Within r2SCAN, DyMgNi4 (F-43m) is found to have a principal plasma energy ratio ħω_p,mid/ħω_p,max of 1, an integrated solar absorptance A_sol of an optically flat surface of 37 %, a luminous transmittance in daylight (10 nm film) of 30 %, a quasi-static Q_LSPR (−ε1/ε2) at 633 nm of 0.67, a reflectivity R(λ = 633 nm) of 67 % and a reflectance difference between polarizations at 633 nm of 0 points.